Simulation summary

beta-Si3N4 (P63/m, hexagonal), Rh_i, total spin moment of 0 μB in the -1 charge state and 1 μB in the -2 charge state; r²SCAN + one-dimensional multiphonon theory with HSE06 coupling (remark: one charge is never the lowest (negative U); such values missed their lab check badly, and real capture can be far faster); electron trapping cross-section at 300 K, direct multiphonon mechanism, trap charge -1 before capture 8.5e-20 cm²
monoclinic HfO2 (P21/c, monoclinic), Rh_Hf, total spin moment of 2 μB in the +1 charge state and 1 μB in the 0 charge state; HISS + one-dimensional multiphonon theory with HSE06 coupling (remark: the spin is unsure; the carrier changes its orbital on the way; the host also self-traps holes; such values missed their lab check badly, and real capture can be far faster); direct MPE hole capture cross section at 300 K (initial charge 0) 5.4e-16 cm²
4H-SiC (P63mc), Cr on Si's site, on the quasi-cubic site of Si, net spin 3 μB at charge -1 and 4 μB at charge -2; HSE06 + one-dimensional multiphonon theory (remark: such values missed their lab check badly, and real capture can be far faster); electron trapping cross-section at 300 K, direct multiphonon mechanism, trap charge -1 before capture 8.1e-18 cm²; electron trapping cross-section at 150 K, direct multiphonon mechanism, trap charge -1 before capture 2.4e-18 cm²; electron trapping cross-section at 450 K, direct multiphonon mechanism, trap charge -1 before capture 1.3e-17 cm²; electron capture coefficient Cn at 300 K by direct multiphonon capture, initial charge state -1 1.6e-10 cm³/s; Eσ for electron capture near 300 K, initial charge state q = -1 0.04 eV
c-In2O3, V_In, In site surrounded by 6 O atoms averaging 2.19 Å away, m_tot(q = +1) = 2 μB, m_tot(q = 0) = 1 μB; r²SCAN + one-dimensional multiphonon theory with HSE06 coupling (remark: the same atoms are lower as another defect; other routes probably dominate; depends on where the coupling is taken; such values missed their lab check badly, and real capture can be far faster); electron trapping cross-section at 300 K, direct multiphonon mechanism, trap charge +1 before capture 1.2e-18 cm²
alpha-quartz SiO2, Na_i, overall spin moment 1 μB when the defect charge is 0, 0 μB when it is -1, metastable arrangement when it is -1; HSE06 + one-dimensional multiphonon theory (remark: one charge is never the lowest (negative U); one vibration describes it poorly; near or past the s-wave limit, so it only shows fast capture; such values missed their lab check badly, and real capture can be far faster); electron trapping cross-section at 300 K, direct multiphonon mechanism, trap charge 0 before capture 3.3e-15 cm²; electron trapping cross-section at 150 K, direct multiphonon mechanism, trap charge 0 before capture 2.3e-16 cm²; electron trapping cross-section at 450 K, direct multiphonon mechanism, trap charge 0 before capture 1.1e-14 cm²; electron capture coefficient Cn at 300 K by direct multiphonon capture, initial charge state 0 5.6e-08 cm³/s; Eσ for electron capture near 300 K, initial charge state q = 0 0.08 eV
InGaZnO4 (P2/m, monoclinic), V_Ga-H_i, no cation disorder, net spin moment per supercell 1 μB in charge state +1 and 0 μB in charge state 0; HISS + one-dimensional multiphonon theory with HSE06 coupling (remark: one charge is never the lowest (negative U); other routes probably dominate; such values missed their lab check badly, and real capture can be far faster); electron trapping cross-section at 300 K, direct multiphonon mechanism, trap charge +1 before capture 2.5e-18 cm²
Si, Pt_Si-Na_i, total spin moment of 0 μB in the +1 charge state and 1 μB in the 0 charge state; HSE06 + one-dimensional multiphonon theory (remark: the spin is unsure; the carrier changes its orbital on the way; from an extrapolated curve; other routes probably dominate; such values missed their lab check badly, and real capture can be far faster); electron trapping cross-section at 300 K, direct multiphonon mechanism, trap charge +1 before capture 8.1e-21 cm²; electron trapping cross-section at 150 K, direct multiphonon mechanism, trap charge +1 before capture 8.6e-23 cm²; electron trapping cross-section at 450 K, direct multiphonon mechanism, trap charge +1 before capture 1.4e-19 cm²; electron capture coefficient Cn at 300 K by direct multiphonon capture, initial charge state +1 1.7e-13 cm³/s; Eσ for electron capture near 300 K, initial charge state q = +1 0.18 eV
GaN, N_i, total spin moment of 1 μB in the +2 charge state and 2 μB in the +1 charge state; r²SCAN + one-dimensional multiphonon theory with HSE06 coupling (remark: one charge would lose its carrier to a band; such values missed their lab check badly, and real capture can be far faster); direct MPE hole capture cross section at 300 K (initial charge +1) 1.7e-22 cm²